{"compound": "Ga2PSb", "space_group": "I-42d", "system": "S substituting for P, 1 in 10", "method": "DFT (LDA)", "remark": "doubtful: it includes the strain energy of another functional's geometry", "substitution energy E_sub [eV]": 0.26}